DFT results

Hf₂TiZrS₈ (space group P2/m, no. 10) by DFT-LDA → ΔH_mix relative to Hf₃ZrS₈ (P2/m) and Ti₃ZrS₈ (P2/m) 8.773 meV atom⁻¹